| compound | case | theory | remark | result |
|---|---|---|---|---|
| vacancy on the Si site near the SiO2-on-4H-SiC(1-100) interface | 1.1 Å into the 4H-SiC from interface 2, at a site bonded to 3 C + 1 O, Fermi level at the VBM of 4H-SiC, against Si | HSE06 hybrid DFT | one site in one model; includes a wider rearrangement of the stack; its rebonding leaves an atom further out short of a bond; a broken-symmetry spin state; not checked against measurements | formation energy (q = -1) 10.28 eV; formation energy (q = -2) 12.55 eV |
| AlCl2 adsorbed on the Ir(111) surface precovered with 4.8 × 10^14 AlCl/cm² | simulation cell of 1.03 nm² in the surface plane | optB88-vdW//rev-vdW-DF2 | the same calculation in rev-vdW-DF2 missed its lab check on clean surfaces | formation energy, ΔE_form, using solid Al, HCl gas and H2 gas as references -4.57 eV; E_ads − E_ads(clean surface), positive if weaker -0.20 eV |
| Mo(CH3NCH2)(N(CH3)2) adsorbed on Mo/Si-terminated tetragonal MoSi2(110) | - | rev-vdW-DF2 | this method missed its lab check | formation energy relative to Mo(s), CH4(g), NH3(g) and H2(g) 2.70 eV |
| near-interfacial O_i defect in an a-HfO2/a-InGa3Zn2O8 stack | depth 0.7 Å from interface 1 into amorphous HfO2, bonded to 1 O (charge +2), to 2 Hf + 2 Zn (charge -2), EF at VBM(a-InGa3Zn2O8), relative to gas-phase O2 molecules | HSE06 hybrid DFT | one site in one model; includes a wider rearrangement of the stack; not converged with the cell's size; not checked against measurements | formation energy (q = 0) 0.74 eV |
| In substituting for As near the interface between HfO2 and In-terminated InAs(001) | 1.1 Å into the InAs from interface 2, the lower cation-terminated (001) face of InAs against HfO2, at a site bonded to 4 In, Fermi level at the VBM of InAs, against tetragonal In and grey As | HSE06 hybrid DFT | one site in one model; includes a wider rearrangement of the stack; not converged with the cell's size; a hybrid's energy for a metal is a doubtful reference; not checked against measurements | formation energy (q = +4) 0.48 eV; formation energy (q = +3) 1.31 eV; formation energy (q = +2) 1.21 eV |
| an N vacancy near the interface of Si3N4 on Si(001) | 2.3 Å into the amorphous Si3N4 from interface 2, at a site bonded to 3 Si, Fermi level at the VBM of Si, against N2 molecules | HISS | one site in one model; includes a wider rearrangement of the stack; the carrier is trapped on other atoms nearby; its rebonding leaves an atom further out short of a bond; not checked against measurements | formation energy (q = 0) 3.96 eV |
| atomic P adsorbed on Si-terminated Mo5Si3(110) | - | rev-vdW-DF2 | this method missed its lab check | formation energy ΔEf with respect to gaseous PH3 and H2 -1.35 eV |
| CHCHCCHCHCHC on Rh(100) | - | r²SCAN+rVV10//rev-vdW-DF2 | the same calculation in rev-vdW-DF2 missed its lab check | formation energy ΔEf with respect to gaseous CH4 and H2 6.28 eV |
| CHNH2 surface species on a NiAl(100) slab with aluminum termination | - | r²SCAN+rVV10//rev-vdW-DF2 | the same calculation in rev-vdW-DF2 missed its lab check | formation energy (gas-phase references: CH4, NH3, H2) 0.34 eV |
| SiH3SiH2SiH2 adsorbed on the Si-terminated (112) surface of tetragonal WSi2 precovered with Si at 9.6 nm⁻² | simulation cell of 1.24 nm² in the surface plane | rev-vdW-DF2 | this method missed its lab check on clean surfaces; the surface itself rearranges | formation energy ΔEf with respect to gaseous SiH4 and H2 -1.09 eV; E_ads − E_ads(clean surface), positive if weaker -0.02 eV |
| tungsten on the hafnium site near the interface of a-HfO2 on a-SiO2 | 0.3 Å into the amorphous HfO2 from interface 2, at a site bonded to 7 O, Fermi level at the VBM of amorphous HfO2, against bcc W and hcp Hf | r2SCAN meta-GGA | one site in one model; not converged with the cell's size; not checked against measurements | formation energy (q = +2) 1.87 eV; formation energy (q = +1) 3.74 eV |
| near-interfacial H_i defect in an a-Y2O3/a-SiO2 stack | z = 2.0 Å into a-SiO2 (z = 0 at interface 1), nearest bonded atoms 1 O at q = +1 and 1 Si at q = -1, εF = ε_VBM of a-Y2O3, μ set by molecular H2 | HSE06 hybrid DFT | one site in one model; not checked against measurements | formation energy (q = +1) -3.06 eV |